DFT results

We ran PBEsol ΔSCF on r²SCAN+rVV10 geometries on a C atom (bonded to 3 H and N; one of 6 alike) of intact adsorbed Al(NMe2)3 on bare Mo(110) surface (adsorbed at an areal density of 0.89/nm²) (remark: not checked against measurements) and found that its core-level C 1s binding-energy shift (relative to C bonded to 3 H and N in gaseous Al(NMe2)3, after adding the adsorbate-free surface's work function) is -0.74 eV. When a C atom (bonded to H, 2 C and Hf; one of 5 alike) of intact adsorbed HfCp(NMe2)3 on fluorinated m-HfO2(-111) at a coverage of 18.3 F atoms nm⁻² (adsorbed at an areal density of 0.76/nm²) is calculated with r²SCAN ΔSCF on r²SCAN+rVV10 geometries (remark: not checked against measurements; the surface is metastable, as it has a lower form; a bond of the surface opens), the BE(C 1s) − BE(C 1s of C bonded to H, 2 C and Hf in gaseous HfCp(NMe2)3) is 1.29 eV, the initial-state part of the C 1s shift (relative to C bonded to H, 2 C and Hf in gaseous HfCp(NMe2)3) is 2.13 eV and the final-state shift ΔEf of the C 1s level relative to C bonded to H, 2 C and Hf in gaseous (C5H5)Hf(NMe2)3 is -0.84 eV. We ran r²SCAN ΔSCF on HSE06 geometries on a C atom (bonded to 1 H at 1.09 Å and 3 C at 1.63 to 1.65 Å; bonded to the added H; 0.9 Å into the 4H-SiC from the interface at the Si face (0001) of 4H-SiC) at a regular C-C bond with added 2 H (charge +2; 0.1 Å into the 4H-SiC from the interface at the Si face (0001) of 4H-SiC) in a stack of SiO2 on the polar faces of 4H-SiC (model 4) (remark: atoms' shifts narrowly missed their lab check; one small model of the interface; a bond of the stack has broken; the named bond stays whole, and another breaks) and found that its C 1s BE shift (reference: mean peak position inside defect-free 4H-SiC) is 3.71 eV. We ran HSE06 ΔSCF on r²SCAN+rVV10 geometries on a C atom (in a molecule with no bond to the surface; bonded to 3 H and C; one of 4 alike) of intact adsorbed SiH2(NEt2)2 on Si3N4(0001) (β phase, NH2: 6.0 nm⁻², NH: 6.0 nm⁻²) (adsorbed at an areal density of 0.67/nm²) (remark: not checked against measurements) and found that its C 1s CLS referenced to C bonded to 3 H and C in the free SiH2(NEt2)2 molecule is -0.94 eV. We ran r²SCAN ΔSCF on r²SCAN+rVV10 geometries on a C atom (in a molecule with no bond to the surface; bonded to 2 H and 2 C) of intact adsorbed (2,4-dimethylpentadienyl)(ethylcyclopentadienyl)ruthenium on hydroxylated α-Al2O3(0001) surface with 15.3 bridging OH groups per nm² (adsorbed at an areal density of 0.73/nm²) (remark: not checked against measurements) and found that its core-level C 1s binding-energy shift (relative to C bonded to 2 H and 2 C in gaseous Ru(EtCp)(dmpd)) is -0.77 eV, its initial-state part of the C 1s shift (relative to C bonded to 2 H and 2 C in gaseous Ru(EtCp)(dmpd)) is -0.11 eV and its final-state (screening) part of the C 1s shift (relative to C bonded to 2 H and 2 C in gaseous Ru(EtCp)(dmpd)) is -0.66 eV. When a C atom (in C6H18SbSi2Sn; bonded to 3 H and Si; one of 6 alike) of the adsorbed product of the step O-SnCl* + Sb(SiMe3)3 → O-Sn(Sb(SiMe3)2)* + SiMe3Cl (earlier: SnCl2 binds at O-H and loses Cl as HCl) on α-cristobalite SiO2(101) with 4.9 single silanols per nm² (coverage 0.61 per nm²) is calculated with HSE06 ΔSCF on r²SCAN+rVV10 geometries (remark: not checked against measurements; the product may have lower forms; less sure, as electrons probably drifted into a level that the hole pulls down), the core-level C 1s binding-energy shift (relative to C bonded to 3 H and Si in gaseous Sb(SiMe3)3) is -0.17 eV. When a C atom (in C4H10N; bonded to 2 H, N and C; one of 2 alike) of reacted Ta(NtBu)(NEt2)3 (split into C12H29N3Ta (on Si) and C4H10N (on Si)) on bare (100)-oriented silicon surface with asymmetric dimers in a primitive (2×2) pattern (adsorbed at an areal density of 0.42/nm²) is calculated with PBEsol ΔSCF on r²SCAN+rVV10 geometries (remark: not checked against measurements; other products may be lower), the core-level C 1s binding-energy shift (relative to C bonded to 2 H, N and C in gaseous Ta(NtBu)(NEt2)3, a mean over 6 such atoms) is -0.42 eV. When a C atom (bonded to 2 F and C, and to Ge of the surface; C-F 1.36 to 1.37 Å, C-C 1.50 Å, C-surface Ge 2.03 Å) of intact adsorbed hexafluorobutadiene on bare Ge(100), with buckled dimers (p(2×2)) (coverage 0.78 per nm²) is calculated with HSE06 ΔSCF on r²SCAN+rVV10 geometries (remark: not checked against measurements), the ΔBE(C 1s) vs. C bonded to 2 F and C in C4F6(g) is -2.67 eV.